Compound & Symmetry & System & Functional & Remark & Result \\
\hline
p(2×1)-O/Mo(110) (0.5 ML, threefold hollow) & - & N atom (bonded to 2 C, and to 2 Mo of the surface) of intact adsorbed imidazole, coverage = 0.89/nm2 & r²SCAN ΔSCF on r²SCAN+rVV10 geometries & its lab check passed, but had no case like this; at best metastable, as a reacted form is lower & binding energy of the N 1s photoemission line (zero at the Fermi level, calibrated using one measured line) 399.74 eV \\
HfZrO4 & Pc & Mn on Hf's site, net spin 3 μB at charge 0 and 4 μB at charge -1 & HSE06 + one-dimensional multiphonon theory & the host also self-traps holes; near or past the s-wave limit, so it only shows fast capture; such values missed their lab check badly, and real capture can be far faster & direct non-radiative multiphonon capture cross-section for holes at room temperature, defect initially in charge state -1 2.1e-14 cm²; direct non-radiative multiphonon capture cross-section for holes at 150 K, defect initially in charge state -1 2.7e-14 cm²; direct non-radiative multiphonon capture cross-section for holes at 450 K, defect initially in charge state -1 2e-14 cm²; hole capture coefficient C$_{p}$ at room temperature by direct multiphonon capture, initial charge state -1 1.5e-07 cm³/s; apparent activation energy E$_{σ}$ for hole capture at charge -1, from the cross-section near 300 K 0.00 eV \\
Mg on W's site in free-standing monolayer 2H-WS2 & - & - & rev-vdW-DF2 & not checked against measurements & E$_{form}$ (neutral, hcp Mg and bcc W references) 3.24 eV \\
BH2Cl adsorbed on W(110) & - & - & detailed balance with unit sticking on r²SCAN+rVV10//rev-vdW-DF2 & the same calculation in rev-vdW-DF2 missed its lab check on binding energies & log10(k$_{d}$/s⁻¹) for desorption at 200 °C -16.3; log10(k$_{d}$/s⁻¹) for desorption at 300 °C -10.5; log10(k$_{d}$/s⁻¹) for desorption at 400 °C -6.4 \\